Calculated properties

Q: What does DFT (r2SCAN) give for SnFeMnTa (F-43m, no. 216)?
A: The ratio of bulk modulus to shear modulus is 1.78, the speed of longitudinal sound waves is 4.76 km s⁻¹, the transverse wave speed c_T is 2.70 km s⁻¹, the average speed of sound is 3.00 km s⁻¹, the Θ_D is 360 K and the minimum phonon thermal conductivity is 0.92 W/(m K).